ordered Ba0.75Sr0.25O2 (Fmmm) by HSE06 hybrid DFT (remark: doubtful: the cell and its end members may not have kept one structure) => alloy formation enthalpy from the Immm parent compounds SrO2 and BaO2 11.70 meV per atom
BaSrO4 (Pmmm) by RPA@r2SCAN => alloy formation enthalpy from the Immm parent compounds SrO2 and BaO2 34.15 meV per atom